{"formula": "HfTaCP", "sg": "R3m", "xc": "r2SCAN, intrinsic part, bands filled at 300 K", "spin-Hall conductivity (SHC) at the r²SCAN level [ħ/e S/cm]": -416, "r²SCAN intrinsic SHC for a spin current polarized along its flow direction [ħ/e S/cm]": 98}
{"formula": "ZnGe(BO3)2", "sg": "R-3", "case": "temperature: 300, grain: 20", "xc": "Boltzmann equation in r2SCAN", "lattice thermal conductivity (κ_xx + κ_yy + κ_zz)/3 at 300 K (r2SCAN, BTE) [W/mK]": 11.33, "minimum principal component of κ_ph(300 K) from the BTE at the r²SCAN level [W/mK]": 8.77, "ratio of maximum to minimum directional lattice thermal conductivity at 300 K from the Boltzmann transport equation with the r2SCAN functional": 1.44, "mean relative phonon linewidth at 300 K (BTE, r2SCAN) [%]": 1.14, "ratio of coherence conductivity κ_c to total lattice thermal conductivity κ_L at 300 K (BTE with the r2SCAN functional) [%]": 2.64, "mean phonon thermal conductivity κ_ph at 300 K and 20 nm grain size calculated with the r2SCAN functional [W/mK]": 4.8}
{"formula": "2H-tungsten ditelluride", "case": "temperature: 300", "xc": "derived from AMSET without the carriers' screening of phonons (r2SCAN's bands fitted to HSE06's, with spin-orbit coupling), and from the phonons' Boltzmann equation (r2SCAN+rVV10)", "dimensionless figure of merit at 900 K, optimised over electron concentration, with the phonon thermal conductivity scaled from 300 K": 1.43}
{"formula": "TlInGaI3", "sg": "P21/m", "case": "(11-1) surface", "xc": "r2SCAN+rVV10", "surface energy [J m⁻²]": 0.25}
{"formula": "LiCu2Zn2Al7", "sg": "P4/mmm", "xc": "r2SCAN meta-GGA", "total magnetic moment per atom [μB per atom]": 0.00}
{"formula": "PtSiS", "sg": "P213", "xc": "r2SCANh", "cell volume per atom [Å³ per atom]": 16.2}
{"formula": "LiAlSi2P4", "sg": "I-4", "xc": "HSE06 hybrid DFT", "theoretical E_g (direct) [eV]": 1.95, "crystal density [g cm⁻³]": 2.33, "energy above the convex hull of competing phases [meV/atom]": -4}
{"formula": "SiSF8", "sg": "Cmm2", "xc": "HSE06+D3", "cell volume per atom [Å³ per atom]": 16.5}